Computed values

| Crystal | Symmetry | Case | Functional | Result |
|---|---|---|---|---|
| Co2Pt3Pd2 | C2/m | spins alternating (010) planes | vdW-DF-C09 | N(E) within ~0.4 eV of EF 1.640 states/eV per atom; maximum local spin moment 1.769 Bohr magnetons |
| MnPd2In | Fm-3m | +1% biaxial strain in the (001) plane | PBEsol | M_orb for the most magnetic atomic species 0.011 Bohr magnetons; E_strained − E_unstrained 0.250 meV/atom; average in-plane stress (σxx + σyy)/2 (tensile > 0) 0.350 GPa |